Calculated properties

Σ5 (310)[001] symmetric tilt grain boundary in diamond-cubic Si
functional: DFT (r2SCAN)
shortest Si-Si distance: 2.32 Å